DFT results

NaUBr4 in C2/m; r2SCAN+rVV10; m(U) 2.74 Bohr magnetons
Mg₂BaSe₃ in Immm, #71, (011) facet, outermost layer half a layer of Ba, subsurface Se; r2SCAN+rVV10; outward relaxation of surface Ba atoms relative to the slab center -0.53 angstrom